Computed values

r²SCAN+rVV10 predicts that the reaction Ru(tmm)(CO)3 → Ru(tmm)(CO)2* + CO* (Ru(tmm)(CO)3 = tricarbonyl(trimethylenemethane)ruthenium) on bare TiN(100) (1.16 nm² cell) (remark: this method missed its lab check on barriers) has an activation barrier (from the adsorbed state) of 0.76 eV and a transition-state energy (relative to the separated reactants) of -0.77 eV. rev-vdW-DF2//r²SCAN+rVV10 gives the reaction SiCl4(g) → SiCl3* + Cl* (dissociative adsorption) at two neighbouring top atoms (bare Si and bare Si) on Si(111) with H termination away from the reaction site (in-plane supercell area 1.15 nm²) (remark: r2SCAN+rVV10 missed its lab check on barriers) an activation barrier (from the adsorbed state) of 0.26 eV, a transition-state energy (relative to the separated reactants) of -0.12 eV, a reverse barrier of 2.57 eV and an overall barrier (largest rise from any state to a later one) of 0.26 eV. RPBE//r²SCAN+rVV10 predicts that the reaction As (second layer) + Si (top layer) → As (top layer) + Si (second layer) (direct exchange between the top two layers; the two bonded atoms swap places directly, with no adatom or vacancy to help) on clean Si(001)-(2×1) surface, εxx = εyy = +1.5% (in-plane supercell area 2.44 nm²) (remark: not checked against measurements; a bare dimer is flat rather than buckled in some state; its electronic state is in doubt; on this stretched face a flat dimer may be lower) has an activation barrier of 1.17 eV and a reverse barrier of 1.84 eV. r²SCAN+rVV10 gives the reaction C6H4N3* + H* → benzotriazole at a full inhibitor layer of benzotriazole (bound by benzotriazole + OH* → C6H4N3* + H2O; 3.6 per nm²) on a-Al2O3 with an OH site density of 7.2 sites/nm² (in-plane cell area 1.11 nm²) (remark: this method missed its lab check on layers' densities and losses; one patch of a glass that a learned potential made; other bonds change too; the slab has a lower form) an activation barrier of 0.04 eV, a largest barrier from a minimum on the path itself of 0.11 eV, a reaction energy (to the adsorbed products) of -0.21 eV, a reaction energy (to the separated products) of 1.43 eV and a desorption energy of the gaseous product of 1.63 eV. ωB97M-V//r²SCAN+rVV10 predicts that the reaction O-H* + SiMe3(NMe2) + NH3 → O-SiMe3* + HNMe2 + NH3 (first ligand exchange) on α-cristobalite SiO2(101) surface with a single-silanol density of 4.9 nm⁻² (in-plane supercell area 1.63 nm²) (remark: r2SCAN+rVV10 missed its lab check on barriers; the saddle covers only part of the step) has an activation barrier (from the adsorbed state) of 0.75 eV, a transition-state energy (relative to the separated reactants) of -0.79 eV, a reverse barrier (from the adsorbed products) of 1.31 eV and an overall barrier (largest rise from any state to a later one, desorption included) of 1.19 eV. r²SCAN on r²SCAN+rVV10 geometries gives the reaction In-O + H2O → In-OH + H-O of one molecule with one In-O bond in a-InGaZnO4 (at one 2.27 Å bond picked as typical, with the attacked In bonded to 6 O, and the leaving O to 2 Ga, 1 Zn and 1 In at angles of 95°, 96° and 96° to the bond) (remark: barely checked against measurements; a learned potential made the glass; other bonds change too; probably about 0.2 eV too low, to judge by coupled cluster on molecules; the search is unsure in glasses with a metal; includes the molecule's move from another atom, where it may react more easily; the attacked bond doesn't fully break; a higher saddle may lie on the way) an activation barrier (from the molecule's lowest state beside the bond) of 1.01 eV. HSE06-D3(BJ)//r²SCAN+rVV10 predicts that the ligand transfer F* + SiBr4 → Br* + SiFBr3, which hands Br to a top Ga atom (originally bonded to 3 F and 2 O) on fluorinated (010)-oriented beta-phase Ga2O3, fluorine areal density 11.6×10¹⁴ cm⁻² (1.37 nm² slab cell) (remark: r2SCAN+rVV10 missed its lab check on barriers; the saddle covers only part of the step; the surface is metastable, as it has a lower form) has an activation barrier (from the adsorbed state) of 0.71 eV, a transition-state energy (relative to the separated reactants) of -0.24 eV, a reverse barrier (from the adsorbed products) of 1.46 eV and an overall barrier (largest rise from any state to a later one, desorption included) of 0.71 eV. r²SCAN+rVV10 gives the reaction BuSH → SBu* + H* (by S-H scission; BuSH = butanethiol) on model of the native oxide film on cobalt, wurtzite CoO(0001) with bridging OH at a surface density of 5.7 nm⁻² (in-plane cell area 1.40 nm²) (remark: this method missed its lab check on barriers; a lower path may exist; an unconfirmed saddle; includes a rearrangement of the surface) an activation barrier (from the adsorbed state) of 0.21 eV. RPBE//r²SCAN+rVV10 gives the reaction Me* + H* → CH4 (ligand's removal by adsorbed hydrogen; following CH4 → Me* + H*) on bare Ir(111) facet (in-plane supercell area 1.02 nm²) (remark: not checked against measurements) an activation barrier of 0.62 eV and a reverse barrier (from the adsorbed products) of 0.96 eV. r²SCAN+rVV10 predicts that the etch step (*GeH)(*Si)2SiH + H2O(g) → (*Si)2SiH(OH) + *GeH2 (H2O breaking the Si-Ge dimer bond) on Si0.5Ge0.5(100)-(2×1), with one H on each dimer atom (at the Si that starts bonded to H at 1.49, Si at 2.35, Si at 2.36 and Ge at 2.46 Å, whose 2.46 Å bond breaks, 1.22 nm² cell) (remark: this method missed its lab check on barriers; one random arrangement of the alloy) has an activation barrier (from the adsorbed state) of 1.14 eV, a transition-state energy (relative to the separated reactants) of 0.93 eV, a reverse barrier of 1.66 eV and an overall barrier (largest rise from any state to a later one) of 1.14 eV. rev-vdW-DF2//r²SCAN+rVV10 predicts that the reaction SiH2Cl2(g) → SiHCl2* + H* (dissociative adsorption) at the two atoms of one dimer (bare Si and bare Si) on clean Si(001)-(2×1) with one top-layer Ga neighbour that is not bonded to the reaction site, at the nearest like site (in-plane supercell area 2.36 nm²) (remark: r2SCAN+rVV10 missed its lab check on barriers) has an activation barrier (from the adsorbed state) of 0.42 eV, a transition-state energy (relative to the separated reactants) of -0.14 eV, a reverse barrier of 2.05 eV and an overall barrier (largest rise from any state to a later one) of 0.42 eV. r²SCAN on r²SCAN+rVV10 geometries predicts that the reaction Si-N + H2 → Si-H + H-N of one molecule with one Si-N bond in amorphous SiBCN with 8% H (modelled as Si28B24N54C8H10) (at the bond with the lowest transition state found) (remark: barely checked against measurements; the glass is a bond-switching model; this glass's gap and easiest reactions may be those of defects; probably about 0.2 eV too low, to judge by coupled cluster on molecules; the molecule may have easier ways to react) has an activation barrier (from the molecule's lowest state beside the bond) of 0.91 eV. r²SCAN+rVV10 predicts that the reaction N-H* + MoO2Cl2 → N-MoO2Cl* + HCl (first ligand exchange) on AlN (10-10) surface, NH2:Al = 1:1 and H:N = 1:1 in the top layer, NH2 on Al and H on N (in-plane supercell area 0.93 nm²) (remark: this method missed its lab check on barriers; a lower path may exist) has an activation barrier (from the adsorbed state) of 0.65 eV, a transition-state energy (relative to the separated reactants) of -0.98 eV, a reverse barrier (from the adsorbed products) of 0.52 eV and an overall barrier (largest rise from any state to a later one, desorption included) of 1.45 eV. r²SCAN+rVV10 predicts that the reaction BH3(g) → BH2* + H* (dissociative adsorption) at the two atoms of one dimer (bare Si and bare Si) on clean Si0.75Ge0.25(001)-2×1 (2.41 nm² cell) (remark: this method missed its lab check on barriers; one random arrangement of the alloy) has an activation barrier (from the adsorbed state) of 0.09 eV, a transition-state energy (relative to the separated reactants) of -2.09 eV and a reverse barrier of 0.02 eV. ωB97M-V//r²SCAN+rVV10 predicts that the reaction SiMe2(NMe2)2 → SiMe2(NMe2)* + NMe2* (dissociative adsorption) on bare monoclinic HfO2(-111) (1.31 nm² cell) (remark: r2SCAN+rVV10 missed its lab check on barriers; the saddle may be that of another motion) has an activation barrier (from the adsorbed state) of 0.40 eV, a transition-state energy (relative to the separated reactants) of -1.77 eV, a reverse barrier of 0.42 eV and an overall barrier (largest rise from any state to a later one) of 0.40 eV. r²SCAN+rVV10 gives the etch step Cl2(g) → 2 Cl (each on 3 Rh) (Cl2 breaking its Cl-Cl bond) on uncovered Rh(111) surface (0.99 nm² slab cell) (remark: not checked against measurements; no saddle was found; r2SCAN+rVV10's magnetism here may be an artefact) an activation barrier (from the start of the path) of 0.00 eV.